formula; system; method; average bond length for the stretching mode [Å]
α-cristobalite SiO2(101) surface with 4.9 single silanol groups per nm²; "band of the Si-O stretch of OH bonded to Si (mixed with the bend of OH bonded to Si; motion of the slab's own bonds; the lower in wavenumber of 2 such; 3 modes per cell) at the reacting site before the step Sn-O-H* + HfCl4 → Sn-O-HfCl3* + HCl (earlier: SnCl4 binds at O-H and loses Cl as HCl, then H2O replaces the grafted group's Cl with OH, releasing HCl (three times)), lateral cell size 1.6 nm²"; GGA-PBEsol; 1.634